Calculated properties

RPBE gives ScCuTe2 [P3m1] a computed bandgap of 0.25 eV.

PBEsol gives the (11-20) surface of Li4Cl3Br [R-3m] (5.6 Å film) a specific surface energy of 0.48 J m⁻².